DFT results

PET-MAD-S 1.6 (machine-learned potential) gives tungsten(VI) oxide (space group P-42<sub>1</sub>m) a relative energy vs. the Pm-3m polymorph of -40.53 meV per atom.
PBE gives RbLi4La (space group P6/mmm) (uniaxial strain ε = -2% along [0001]) a near-Fermi-level density of states (DOS, window half-width ≈ 0.2 eV) of 0.881 states/eV per atom.
PBEsol predicts that IrCu (space group C2/m) has a shortest distance between iridium and a neighbouring atom of 2.424 Å.
PBE+D3(BJ) gives Al<sub>2</sub>Ga<sub>6</sub>Te<sub>3</sub>Se<sub>3</sub>S<sub>2</sub> (space group Pm) (P = 1.5 GPa) a cell volume per atom of 24.7 Å³/atom.
LDA gives FePtPdNi (space group P2/m) (uniaxial [100] strain of +4.5%) a net spin moment of 1.09 μB/atom.
LDA gives GdYSi<sub>4</sub> (space group I-4m2) a calculated energy band gap of 0.00 eV.
PW91 predicts that PdNi<sub>2</sub> (space group C2/c) ((010) in-plane biaxial strain of +1.6%) has a near-Fermi-level density of states (DOS, window half-width ≈ 0.2 eV) of 1.655 states/eV per atom, a spin polarization near E<sub>F</sub> of -78.98 % and a maximum spin magnetic moment on a single atom of 0.709 μB.
HSE06@PBE predicts that Y<sub>2</sub>InGaO<sub>6</sub> (space group P-6m2) (P = 12 GPa) has a calculated direct band gap of 4.684 eV.
LDA gives ZrWS<sub>4</sub> (space group P-6m2) a cell volume per atom of 18.9 Å³/atom.
PBEsol predicts that aluminum diboride (space group P6/mmm) ((0001) in-plane biaxial strain of -3%) has a near-Fermi-level density of states (DOS, window half-width ≈ 0.2 eV) of 0.126 states/eV per atom, an energy relative to the unstrained structure of 33.76 meV per atom and an average in-plane stress (tensile positive) of -21.63 GPa.
PBEsol gives TaVSi<sub>2</sub> (space group R-3m) a cell volume per atom of 15.4 Å³/atom.
PBEsol gives KNa<sub>2</sub>AgO<sub>2</sub> (space group I4mm) a lattice parameter along the a axis of 4.362 Å, a cell length c of 11.46 Å, a density ρ of 3.425 g/cc and a mean nearest-neighbour distance of 2.194 Å.